the tantalum titanium platinum selenide TaTiPtSe6 [Cm, monoclinic] (under 2 GPa) was studied in r2SCAN+rVV10, where its a-axis length equals 13.21 Å, its lattice parameter b equals 3.568 Å, its unit cell dimension c equals 8.524 Å, its volumetric mass density equals 7.723 g/cc, its average nearest-neighbor distance equals 2.512 Å and its d_min(Ti–first shell) equals 2.512 Å.

Within DFT-PBEsol, Mn7CuN2 [P4/mmm] (remark: doubtful) is found to have an enthalpy of formation of -0.2 eV atom⁻¹.

Within DFT-PBEsol, the cesium lithium rhenium oxide Cs2Li4ReO6 [P-3m1, trigonal] is found to have a θD from elastic constants of 347.5 K.

Ru8Si [I4/mmm] (+2.4% uniaxial strain along [110]) was studied in PET-OMat-S (machine-learned potential), where its cell volume per atom equals 14 A^3/atom.

Within rVV10, C7H6ClNO4S [P-1] is found to have a largest H–ligand distance in the first coordination shell of 1.099 Å.

Within MACE-MPA-0 (machine-learned potential), Fe3CoPt2Ni2 [Pmmm] is found to have an enthalpy of formation of -0.1 eV atom⁻¹.

Within hybrid DFT (HSE06), the cesium magnesium zinc arsenide CsMg2Zn2As3 [Pmmm, orthorhombic] is found to have a calculated energy band gap of 1.5 eV.

intermetallic AuCuIn2Bi4 [P3m1, trigonal] (-1% biaxial strain parallel to (0001)) was studied in DFT (r2SCAN), where its calculated energy band gap equals 0.0 eV.

dimolybdenum carbide [Pnma, orthorhombic] was studied in DFT (r2SCAN), where its cell volume per atom equals 12 A^3/atom.

Within DFT (r2SCAN), the tin sulfide Sn5S7 [P-3m1, trigonal] is found to have a DOS within ~0.4 eV of EF of 0.353 states/eV per atom.

LuTe [P-6m2] was studied in optB88-vdW, where its enthalpy of formation equals -1.1 eV atom⁻¹.

Sn4CSi3 [Amm2, orthorhombic] (+1% biaxial strain parallel to (001)) was studied in GFN1-xTB (tight binding), where its cell volume per atom equals 23 A^3/atom.

Within hybrid DFT (HSE06), SrAsP2 [P-1, triclinic] (using the BaAsP2 cell parameters) is found to have a calculated Eg^dir of 1.651 eV, a shear modulus (VRH average) of 17.29 GPa, a Hill Young's modulus EH of 43.16 GPa, a Voigt-Reuss-Hill Poisson ratio ν_VRH of 0.248, a longitudinal wave velocity of the polycrystalline aggregate of 3.778 km/s and a speed of sound (shear waves, polycrystal) of 2.186 km/s.

intermetallic Pd7Ag4 [C2/m, monoclinic] was studied in EAM (force field), where its shear modulus (VRH average) equals 39.14 GPa, its Hill Young's modulus EH equals 108.0 GPa, its Voigt-Reuss-Hill Poisson ratio ν_VRH equals 0.380, its longitudinal wave velocity of the polycrystalline aggregate equals 4.199 km/s, its speed of sound (shear waves, polycrystal) equals 1.847 km/s and its θD from elastic constants equals 249.1 K.

Within PET-OMAD-S (machine-learned potential), intermetallic Rh3Ru5 [I-4m2, tetragonal] is found to have an incompressibility of 304 GPa.

Within PET-MAD-S 1.6 (machine-learned potential), intermetallic CdHf2Mo [P4/mmm, tetragonal] is found to have a shear modulus (VRH average) of 54.56 GPa, a Hill Young's modulus EH of 141.6 GPa, a stiffness matrix element C11 of 185.5 GPa, a stiffness matrix element C12 of 88.68 GPa, a stiffness matrix element C13 of 85.19 GPa and a stiffness matrix element C33 of 164.2 GPa.

Within N12, intermetallic Zr2MoAg [P4/mmm, tetragonal] (remark: without LO-TO splitting) is found to have a highest phonon wavenumber at q = 0 (without LO–TO splitting) of 220 1/cm.

HgCdSeTe [P3m1, trigonal] was studied in hybrid DFT (HSE06), where its calculated Eg^dir equals 0.236 eV.

Within DFT (r2SCAN), intermetallic Ta3Ni [Pm-3n, cubic] is found to have a cell volume per atom of 16 A^3/atom.

the magnesium vanadium oxide Mg2VO3 [Immm, orthorhombic] (+2% strain applied along the [010] axis) was studied in PET-OMat-S+D3(BJ) (machine-learned potential), where its E(ε) − E(0) equals 3.604 meV per atom and its uniaxial stress (tension positive) equals 5.609 GPa.

Fe5B2Pb [I4/mcm] was studied in PBEsol+DMFT, where its largest persistent d-electron local moment in the paramagnet equals 1.183 μ_B, its maximum instantaneous local moment of a d shell equals 2.031 μ_B and its quasiparticle mass enhancement 1/Z equals 3.070.

Within LAK, intermetallic Mg3TiRh4 [P4/mmm, tetragonal] (+3.6% strain applied along the [001] axis) is found to have a DOS within ~0.2 eV of EF of 0.348 states/eV per atom.

Within optB88-vdW, intermetallic Y3Ru2In [P4/mmm, tetragonal] is found to have a DOS within ~0.2 eV of EF of 0.546 states/eV per atom.

intermetallic TaRuCoAl [Pmmm, orthorhombic] was studied in SOGGA (remark: without LO-TO splitting), where its highest phonon wavenumber at q = 0 (without LO–TO splitting) equals 381 1/cm.